First-principles data

PBEsol+SOC gives the Sc-Ir-Co compound Sc2IrCo [Fm-3m] a calculated band gap E_g of 0.00 eV.
r2SCAN+rVV10 predicts that the (001) surface of Mg-Sc-Ni compound MgScNi [Cmcm] (thickness t = 5.7 Å) has a calculated band gap E_g of 0.00 eV.
r2SCAN+rVV10 gives a 2D sheet of Pb2CdO2Cl2 [C2/m] (1-layer slab) a calculated band gap E_g of 3.63 eV.
DFT-PBEsol gives the (100) surface of VNiSi (vanadium nickel silicide) [Pnma] (thickness t = 11.8 Å) a calculated band gap E_g of 0.00 eV.
DFT-HSE06 gives the (100) surface of SrY4Se5 (strontium yttrium selenide) [C2/m] (thickness t = 11.8 Å) a calculated band gap E_g of 0.00 eV.
HSE03 predicts that a slab cut parallel to the (11-20) plane of LiSn3BiTe5 (lithium tin bismuth telluride) (~9 Å thick, indexed on the ordered crystal's axes) has a calculated band gap E_g of 0.78 eV.
DFT-PBEsol predicts that a slab cut parallel to the (100) plane of Fe-Co-Ni compound Fe2Co3Ni2 (approximately 8 Å thick, indexed in the ordered unit cell, with Ru on the outermost Fe sites) has a calculated band gap E_g of 0.00 eV.
BEEF-vdW predicts that ZrTa2WC4 (zirconium tantalum tungsten carbide) [I-4m2] has a calculated band gap E_g of 0.00 eV.